Calculated properties

| Crystal | Space group | Case | Method | Remark | Isotropic hyperfine parameter a(⁶⁹Ga) [MHz] | Dipolar hyperfine coupling T(⁶⁹Ga) (A∥ = A$_{iso}$ + 2T) [MHz] |
|---|---|---|---|---|---|---|
| gallium mononitride | - | osmium atom occupying a gallium lattice site, charge +2, spin 1/2, about Cs symmetry, nucleus: Ga with 4 N at 1.92 to 2.03 Å, 3.29 Å from the atom with the most spin, mean of 2 alike | PBEsol on HSE06 geometries | the isotropic part lacks core polarization | 40.0 | 4.99 |
| zinc-blende GaP | F-43m | Cr on Ga's site, charge -2, spin 5/2, about Td symmetry, nucleus: Ga with 4 P at 2.31 to 2.38 Å, 3.83 Å from the atom with the most spin, mean of 12 alike | DD-PBE0 on HSE06 geometries | the isotropic part lacks core polarization | 38.2 | 0.60 |
| beta-gallium sesquioxide | - | lithium atom occupying a gallium lattice site complexed with a nitrogen atom occupying an oxygen lattice site, charge 0, spin 1/2, on the O site with 3 Ga at a mean 1.91 Å and the Ga site with 6 O at a mean 2.00 Å, about C1 symmetry, nucleus: Ga with 5 O at 1.94 to 2.03 Å and 1 N at 2.11 Å, 2.11 Å from the atom with the most spin | DD-PBE0 on HSE06 geometries | the isotropic part lacks core polarization | -56.6 | 1.21 |